Crystal	Space group	Case	Theory	Result
GaAsP2Se6	R3, #146	freestanding sheet, 2-layer stack	HSE06@PBE	calculated Eg 1.32 eV
tantalum tungsten nitride TaWN2	P-6m2, #187	(11-20) surface plane, 4.3 Å slab	DFT-PBEsol	work function Φ 4.12 eV
monoclinic zirconium dioxide	P2_1/c, #14	(010) surface plane, 7.9 Å slab	DFT-PBE	average nearest-neighbor distance ⟨dNN⟩ 2.028 Å; slab thickness between the outermost nuclei 6.835 Å; shortest interatomic distance 1.933 Å
CoZnTe2	P-3m1	(10-10) surface, 10.9 Å film	DFT-PBEsol	calculated Eg 0.00 eV